KLaTi2O6 [I-42m], +1.5% biaxial strain in the (001) plane by LAK → theoretical smallest valence-to-conduction band gap at the same k-point 2.481 eV
GeSiCSn [Pm] by PBEsol → minimum distance from Si to its nearest neighbors 1.841 Å, maximum distance from Si to its first-shell neighbors 1.877 Å
TaZrCN [P3m1], -2.4% uniaxial strain along [1-100] by r2SCAN+D3(BJ)-ATM → DOS within ~0.2 eV of EF 0.657 states/eV per atom, Fermi-surface average of vF 3.049 10⁵ m/s, strain energy Es 8.840 meV/atom, stress along the uniaxial loading direction (positive for tension) -10.21 GPa
BaCuP [P63/mmc] by r2SCAN (remark: doubtful: it includes the strain energy of another functional's geometry) → formation energy per atom -0.88 eV/atom
Ga5AlP6 [Cm], biaxially strained by -1% in the (001) plane by PBEsol → cell length a 6.598 Å, cell parameter along the b axis 11.43 Å, lattice parameter c 6.687 Å, mass density 3.916 g cm⁻³, mean NN distance 2.340 Å, minimum distance from Ga to its nearest neighbors 2.339 Å
CuSbF2Br2 [P4mm] by PBE+D3 → DOS within ~0.2 eV of EF 0.114 states/eV per atom
MoS2, nanosheet by PBEsol → theoretical bandgap 1.81 eV
Sn2Pb3Si3 [Pm], P = 3 GPa by LDA → mean atomic volume 28.3 Å3/atom